formula  symmetry  case  theory  remark  surface energy σ [J/m²]
SrNiO3  P63mc  (10-10) surface, 13.9 Å film  PBEsol  -  0.6
Y2Al  Pnma  (010) surface, 7.6 Å film  BEEF-vdW  -  1.2
Ti₂PtNiAl₂  P6̄m2  (112̄0) surface plane, 4.3 Å thick film  PBEsol  -  2.0
corundum-type Ti2O3  R-3c  (11-20) surface, 10.1 Å film  PET-MAD-S 1.6 (machine-learned potential)  -  1.5
ordered Ga₀.₆Al₀.₄P₀.₆Sb₀.₄  R3m  (112̄0) surface plane, 8.1 Å thick film  optPBE-vdW  doubtful: it includes the strain energy of another functional's geometry  0.6
MoRu₂Ni₂  I4mm  (110) surface plane, 3.7 Å thick film  HSE06  doubtful: it includes the strain energy of another functional's geometry  2.5
Zr₂AlC  R3̄m  (112̄0) surface plane, 8.2 Å thick film  HSEsol  doubtful: it includes the strain energy of another functional's geometry  2.4
CoPt₂  I4₁/amd  (001) surface plane, 22.9 Å thick film  HSE06  doubtful: it includes the strain energy of another functional's geometry  2.2
TiAl₂  P6₃/mmc  (101̄0) surface plane, 4.4 Å thick film  PET-OMAD-S (machine-learned potential)  -  1.6
Tl₂PdClBr₃  Amm2  (010) surface plane, 15.2 Å thick film  r2SCAN+SOC  doubtful: it includes the strain energy of another functional's geometry  0.2
CoPdNi₂  R3m  (112̄0) surface plane, 3.8 Å thick film  PBEsol  -  2.4
TaV5C4  C2/m  (100) surface, 6.1 Å film  HSE06  doubtful: it includes the strain energy of another functional's geometry  2.6